Crystal  Case  Theory  Remark  Fermi level above the amorphous In₂O₃ VBM at which charge states -1 and -2 have equal formation energy [eV]
interstitial O near the interface of amorphous HfO2 on amorphous In2O3  5.0 Å into the amorphous In2O3 from interface 2, bonded to 2 In + 1 O at charge +2, bonded to 3 In at charge -2  DFT (r2SCAN)  one site in one model; a metastable level in HSE06; the glass itself may hold the carrier; includes a wider rearrangement of the stack; not converged with the cell's size; the same calculation in HSE06 missed its lab check  0.93